Simulation summary

According to HSE06@PBE, BaH2 (Pnma) has a calculated electronic band gap of 3.7 eV.